First-principles data

Q: What does DFT-HSE06 give for Ir<sub>2</sub>NiCu<sub>2</sub>Al<sub>5</sub> (space group Cm, no. 8) (biaxial ε<sub>∥</sub> = -1.5%, (010) plane)?
A: The calculated energy band gap is 0.00 eV.

Q: What does MS2 give for Ti<sub>3</sub>Ru<sub>2</sub>Fe (space group P4/mmm, no. 123) (at 6 GPa)?
A: The calculated energy band gap is 0.00 eV.

Q: What does HSE03 give for Ni4Cu5Al3 (space group P3m1)?
A: The calculated energy band gap is 0.00 eV.

Task: estimate the DFT-PBEsol result for GeSi<sub>10</sub>C<sub>5</sub> (space group P3m1, no. 156).
Answer: calculated energy band gap 0.00 eV